Calculated properties

crystal	symmetry	functional	Im ε_inter at ħω = 0.5 eV	Im ε_inter at ħω = 0.75 eV	Im ε_inter at ħω = 1 eV	Im ε_inter at ħω = 1.25 eV	Im ε_inter at ħω = 1.5 eV	Im ε_inter at ħω = 2 eV
intermetallic ZrCu	No. 62	DFT-r2SCAN	92	47	36	29	28	19